Compound  Case  Method  Remark  Result
NH3 on Ru(10-11)  -  r²SCAN+rVV10//rev-vdW-DF2  the same calculation in rev-vdW-DF2 missed its lab check on binding energies  Gibbs free energy change on adsorption (harmonic) at 200 °C and 10 Pa -0.22 eV; Gibbs free energy change on adsorption (harmonic) at 300 °C and 10 Pa -0.01 eV; Gibbs free energy change on adsorption (harmonic) at 400 °C and 10 Pa 0.20 eV
amorphous Si3N4 with 4.3 NH2 and 4.3 NH per nm²  MoCl5 adsorbed on a full inhibitor layer of butylamine (bound by BuNH2 → C4H11N*; 1.7 per nm²), less one molecule per cell,, 1.16 nm² cell, gas at 10 Pa  transition-state theory on HSE06-D3(BJ)//r²SCAN+rVV10  not checked against measurements; a better pose may have been missed; one patch of a glass that a learned potential made; the slab has a lower form; with estimated vibrations  log10 of the equilibrium site occupancy (fraction of sites) by the intact molecule at 400 °C, neglecting reactions -1.2